Simulation summary

PET-OMat-S+D3(BJ) (machine-learned potential) predicts that Sn3SiC4 (P-43m) has a bulk modulus of 149 GPa.

SCAN gives WS<sub>3</sub> (Pm-3m) a computed band-gap energy of 0.00 eV.

PBE+D3 predicts that N on the C site (site 1 of 3) in ordered Sn<sub>0.2</sub>Si<sub>0.8</sub>C (I-4m2) (1/25 substitution) (remark: doubtful: it includes the strain energy of another functional's geometry) has a substitution energy E<sub>sub</sub> of -0.62 eV.

DFT (PBEsol) gives Fe<sub>2</sub>Co<sub>3</sub>NiO<sub>8</sub> (R-3m) (remark: doubtful) a near-Fermi-level density of states (DOS, window half-width ≈ 0.4 eV) of 0.444 states/eV per atom, a spin polarisation in the vicinity of the Fermi level of -65.88 %, a maximum spin magnetic moment on a single atom of 3.353 μB and an excess enthalpy over a mechanical mixture of Fd-3m FeNi<sub>2</sub>O<sub>4</sub> and Fd-3m FeCo<sub>2</sub>O<sub>4</sub> of -42.16 meV atom⁻¹.

r2SCAN meta-GGA predicts that Y8BiSb3S6 (P-6m2) (remark: doubtful: it includes the strain energy of another functional's geometry) has a formation energy from the elements of -1.76 eV/atom.

MACE-MPA-0 (machine-learned potential) gives a neutral Fe vacancy (next to 8 Fe) in Mn3Fe5 (Im-3m) (32-atom cell, Fe-rich) a defect formation energy of 1.91 eV.

PET-MAD-S 1.6 (machine-learned potential) gives CsPbCl<sub>2</sub>F (Cmmm) (remark: doubtful: the cell and its end members may not have kept one structure) an excess enthalpy over a mechanical mixture of Amm2 CsPbF<sub>3</sub> and Amm2 CsPbCl<sub>3</sub> of 10.91 meV atom⁻¹.

DFT (PBE) gives the neutral Mo vacancy (next to 4 S and 2 Se) in a sheet of WMo<sub>2</sub>S<sub>2</sub>Se<sub>4</sub> (27 atoms/cell) an E<sub>vac</sub> − E<sub>F</sub> of 5.14 eV.

DFT (PBEsol) gives a (0 1 0)-oriented surface of Ta<sub>2</sub>NbCN<sub>2</sub> (Amm2) (4.6-Å-thick slab) a near-Fermi-level density of states (DOS, window half-width ≈ 0.2 eV) of 1.112 states/eV per atom.

DFT (PBEsol) gives the (101) surface of MoCo (P4/mmm) (12.8 Å film) a surface formation energy of 2.92 J m⁻².

DFT (PBE) gives ordered Ti<sub>0.5</sub>Zr<sub>0.5</sub>O<sub>2</sub> (P2<sub>1</sub>/c) a cell volume per atom of 11.8 Å³/atom.

DFT (PBE) predicts that a (11-20)-oriented surface of WC-type TaN (5.9-Å-thick slab) has an average nearest-neighbor distance ⟨d<sub>NN</sub>⟩ of 2.116 Å, a height difference between the highest and lowest nuclei in the film of 4.205 Å and a shortest interatomic distance of 2.058 Å.

DFT-LDA predicts that a (0001)-oriented surface of Zr<sub>3</sub>N<sub>2</sub> (R-3c) (10.5-Å-thick slab) (remark: doubtful: it includes the strain energy of another functional's geometry) has a surface formation energy of 2.78 J m⁻².

WC predicts that SrCa<sub>2</sub>PbO (P4/mmm) has a maximum zone-centre phonon frequency ω<sub>max</sub> of the modelled cell of 316.8 cm-1.

PBE+D3 predicts that Al<sub>10</sub>Ga<sub>2</sub>C<sub>3</sub> (C2) (remark: doubtful: it includes the strain energy of another functional's geometry) has an excess enthalpy over a mechanical mixture of R-3m Ga<sub>4</sub>C and R-3m Al<sub>4</sub>C of -48.95 meV atom⁻¹.

r2SCAN meta-GGA gives the neutral Ta vacancy in TaNbN (P31m) (27 atoms/cell) a near-Fermi-level density of states (DOS, window half-width ≈ 0.4 eV) of 0.363 states/eV per atom.

DFT (PBEsol) predicts that a (1 0 1)-oriented surface of CoNiSi<sub>4</sub> (P4/mmm) (6.2-Å-thick slab) has an E<sub>vac</sub> − E<sub>F</sub> of 5.04 eV.

DFT (PBEsol) gives the (0001) surface of Ag3Cd (P63/mmc) (7.2 Å film) (remark: doubtful) a near-Fermi-level density of states (DOS, window half-width ≈ 0.2 eV) of 0.276 states/eV per atom.

DFT (PBE) predicts that a (11-20)-oriented surface of ordered In<sub>0.4</sub>Ga<sub>0.2</sub>Al<sub>0.4</sub>P (R3m) (6.0-Å-thick slab) has an electron affinity of 4.79 eV.

HSE06@PBE gives neutral interstitial O in Bi<sub>2</sub>O<sub>2</sub>Se (I4/mmm) (25 atoms/cell) a computed largest gap near E<sub>F</sub> of 1.130 eV and a computed E<sub>gap</sub> (HOMO-LUMO) of 1.130 eV.

DFT-LDA predicts that InGa3TeSeS2 (P3m1) (remark: doubtful: it includes the strain energy of another functional's geometry) has an excess enthalpy over a mechanical mixture of P3m1 In<sub>4</sub>TeSeS<sub>2</sub> and P3m1 Ga<sub>4</sub>TeSeS<sub>2</sub> of 4.177 meV atom⁻¹.

DFT (PBEsol) gives the (110) surface of B2 ScCd (Pm-3m) (9.9 Å film) a near-Fermi-level density of states (DOS, window half-width ≈ 0.2 eV) of 1.428 states/eV per atom.

PET-MAD-S 1.6 (machine-learned potential) predicts that a (0 0 1)-oriented surface of Sc<sub>2</sub>SnO<sub>5</sub> (Cmcm) (5.2-Å-thick slab) has a surface formation energy of 1.61 J m⁻².

DFT-LDA gives a (0 1 0)-oriented surface of WSiGe (Pmmn) (4.0-Å-thick slab) (remark: doubtful: it includes the strain energy of another functional's geometry) a surface formation energy of 2.18 J m⁻².